Calculations on SrCuGaSi2 in I-4m2 with DFT (PBEsol) yield a minimum optical phonon frequency ω_min at the Γ point (imaginary modes negative) of -47.54 cm-1. Calculations on CoNi₂AuN in P2/m, No. 10 with DFT (r2SCAN) yield an electronic density of states near the Fermi level (within about 0.4 eV) of 0.701 states/eV per atom, a spin polarization near the Fermi level of -50.75 % and a maximum site-projected spin moment of 1.823 μB.